DFT results

PBEsol on HSE06 geometries run on rutile tin dioxide (space group P42/mnm, no. 136), Zn_Sn–Sb_Sn center, charge 0, spin 1/2, about Cs symmetry, nucleus: Sb with 6 O at 1.94 to 2.03 Å, part of the defect, 4.99 Å from the atom with the most spin finished: quadrupole coupling eQVzz/h of ¹²¹Sb = -59.8 MHz, net spin on the atom (in its Voronoi cell) = 0.000 electrons